DFT results

Compound & Space group & System & Functional & Remark & Result \\
\hline
hexagonal zirconium ruthenium phosphide & - & -1% biaxial strain in the (11-20) plane & PET-OMAD-S (machine-learned potential) & - & volume 14.7 Å³ per atom \\
VPt2S2Se4 & P3m1 & spins ferromagnetic & HSE06+D3(BJ) & - & largest spin moment on one atom 1.458 μB \\
Pt2Ti3Si4 & P3m1 & - & HISS & - & volume 16.2 Å³ per atom \\
CrPt3As2 & Ibam & - & r2SCAN & not the ground state & volume 16.2 Å³ per atom \\
CdGeO3 & R-3c & - & MACE-MPA-0 (machine-learned potential) & - & bulk modulus 177 GPa \\
Cu4Lu4Se7S & Imm2 & - & PBEsol & - & electron effective mass 0.24 electron masses \\
In4N3P & Cm & +2.4% biaxial strain in the (001) plane & r2SCAN & - & volume 18.3 Å³ per atom \\
MnFe3PtPd & Pmm2 & - & HSE06 & - & density of states within about 0.2 eV of the Fermi level 0.267 states/eV per atom; spin polarisation near the Fermi level -30.24 %; largest spin moment on one atom 3.830 μB \\
LaBiAl2O6 & P4/mmm & on the lattice of LaLuAl2O6 & HSE06 & - & computed band gap 4.51 eV \\
C16H14IN3S2 & P1 & at 4.5 GPa & B1WC & - & computed band gap 3.35 eV \\
RhNi7 & Fm-3m & - & PET-OMat-S (machine-learned potential) & - & bulk modulus 200 GPa \\
SrMg2P2O8 & P-3 & - & PBEsol & - & formation energy -2.81 eV per atom \\